Computed values

## O vacancy close to the GaN(0001)/Al2SiO5 interface, 5.0 Å into the amorphous Al2SiO5 from interface 1, the Ga face, (0001), of GaN against Al2SiO5, at a site bonded to 2 Al + 1 Si
HISS results
remark: one site in one model; a metastable level in HSE06; the same calculation in HSE06 missed its lab check
ε(+1/0) − E_VBM, GaN: 2.45 eV

## vacant Ga site near the interface of pseudomorphic Al0.25Ga0.75N on GaN(0001), 6.2 Å into the GaN from interface 1, the Ga face, (0001), of GaN against Al0.25Ga0.75N, at a site bonded to 4 N
TASK results
remark: one site in one model; a metastable level in HSE06; a broken-symmetry spin state; the same calculation in HSE06 missed its lab check
ε(+1/0) − E_VBM, GaN: 0.06 eV

## an N vacancy near the interface of Si3N4 on GaN(1-100), 3.5 Å into the amorphous Si3N4 from interface 2, at a site bonded to 3 Si
DFT-r2SCAN results
remark: one site in one model; one charge is only metastable; the defect moves or rebonds away from this site; the same calculation in HSE06 missed its lab check
ε(+1/-1) − E_VBM, GaN: 2.61 eV

## N_O near the interface of the SiO2-capped polar faces of GaN, 6.0 Å into the amorphous SiO2 from interface 2, the N face, (000-1), of GaN against SiO2, at a site bonded to 2 Si
DFT-HSE06 results
remark: one site in one model; includes a wider rearrangement of the stack; not converged with the cell's size; this method missed its lab check
ε(+2/0) − E_VBM, GaN: 1.31 eV
conduction band minimum of GaN minus the (+2/0) charge transition level: 1.90 eV
E(+2/0) − EV, with EV of amorphous SiO2: 2.33 eV
(+2/0) charge transition level below the CBM of amorphous SiO2: 5.14 eV

## Al vacancy near the heterointerface of Al0.5Ga0.5N grown pseudomorphically on GaN(0001), 1.6 Å into the Al0.5Ga0.5N from interface 1, the Ga face, (0001), of GaN against Al0.5Ga0.5N, at a site bonded to 4 N
DFT-r2SCAN results
remark: one site in one model; a metastable level in HSE06; the defect moves or rebonds away from this site; the same calculation in HSE06 missed its lab check
ε(+3/+2) − E_VBM, GaN: 0.41 eV

## a Ga vacancy with added 3 H near the interface of Al2O3 on GaN(0001), 0.8 Å into the GaN from interface 1, the Ga face, (0001), of GaN against Al2O3
TASK results
remark: one site in one model; a metastable level in HSE06; the defect moves or rebonds away from this site; includes a wider rearrangement of the stack; an unsure charge correction; its depth differs with its charge; the same calculation in HSE06 missed its lab check
ε(+5/+4) − E_VBM, GaN: 0.04 eV

## O vacancy close to the GaN(0001)/HfO2 interface, 1.5 Å into the amorphous HfO2 from interface 2, the N face, (000-1), of GaN against HfO2, at a site bonded to 3 Hf
DFT-HSE06 results
remark: one site in one model; the defect moves or rebonds away from this site; this method missed its lab check
ε(+1/0) − E_VBM, GaN: 2.21 eV
conduction band minimum of GaN minus the (+1/0) charge transition level: 1.00 eV
E(+1/0) − EV, with EV of amorphous HfO2: 2.97 eV
(+1/0) charge transition level below the CBM of amorphous HfO2: 2.58 eV